First-principles data

## orthorhombic VF₂ [Pnma, no. 62]
r2SCAN results
largest local moment: 2.26 μB
Js: 0.00 T
energy of the lowest non-ferromagnetic order relative to the ferromagnetic state: -11 meV per magnetic atom

## tetragonal MnVO₄ [I4₁md, no. 109]
r2SCAN+U results
largest local moment: 2.73 μB
Js: 0.81 T
energy of the lowest non-ferromagnetic order relative to the ferromagnetic state: 20.7 meV per magnetic atom

## cubic MnMo₂O₄ [Fd-3m, no. 227]
r2SCAN+U results
remark: the magnetic order is undecided
largest local moment: 4.08 μB
Js: 0.00 T
energy of the lowest non-ferromagnetic order relative to the ferromagnetic state: -138 meV per magnetic atom

## rhombohedral NbMoNi₃Si [R3m, no. 160]
r2SCAN results
largest local moment: 0.41 μB
Js: 0.25 T
magnitude of the spin polarisation of the Fermi-level density of states: 16 %
energy of the lowest non-ferromagnetic order relative to the ferromagnetic state: 5 meV per magnetic atom